[r2SCAN+U] lithiated spinel LiMnO2: bulk elastic modulus = 113 GPa
[r2SCAN+DMFT at 600 K with a fixed double counting, paramagnetic] Nb2Mo2C3 (C2/m): charge gap of the paramagnetic DMFT solution = 0.0 eV, DMFT mass enhancement 1/Z = 1.09, DMFT Sommerfeld coefficient C_el/T per formula unit = 8.6 mJ/(mol K²), largest equal-time local moment along one axis in DMFT = 1.73 μ_B, largest dynamically screened local magnetic moment along a single axis in the paramagnetic phase (DMFT) = 0.08 μ_B
[r2SCAN+rVV10] SnNbSe4 (P63/mmc): heat of formation = -0.50 eV atom⁻¹
[r²SCAN] GaHfN2 (P63mc): V/N = 12.0 Å^3/atom
[r²SCAN] ordered CuGa0.5Al0.5S2 (I-4): mass density = 3.96 g/cc, energy relative to the most stable decomposition products = 1 meV atom⁻¹, cohesive energy of the solid = 4.09 eV atom⁻¹
[r2SCAN+rVV10] InZrSbO6 (P6322): net magnetic moment μ = 0.00 μ_B/atom
[r2SCAN+rVV10] V3Sb4 (C2/m): V/N = 21.2 Å^3/atom
[r2SCAN+rVV10] Te2SO3 (P21): mass density = 4.86 g/cc, energy relative to the most stable decomposition products = 49 meV atom⁻¹, cohesive energy of the solid = 3.63 eV atom⁻¹, D(E_F) = 0.12 per eV per atom